Simulation summary

We ran MACE-MPA-0 (machine-learned potential) on WSiC2 (space group P63mc) and found that its Hill-averaged shear modulus GH is 80.05 GPa, its polycrystalline Young's modulus (Hill) is 205.5 GPa, its elastic stiffness c11 is 275.3 GPa, its elastic stiffness c12 is 71.83 GPa, its elastic stiffness c13 is 118.0 GPa and its elastic stiffness c33 is 262.8 GPa.
When NaKCl2 (space group P4/mmm) is calculated with PBE, the Hill-averaged shear modulus GH is 10.97 GPa, the polycrystalline Young's modulus (Hill) is 27.74 GPa, the elastic stiffness c11 is 33.23 GPa, the elastic stiffness c12 is 17.78 GPa, the elastic stiffness c13 is 7.68 GPa and the elastic stiffness c33 is 43.53 GPa.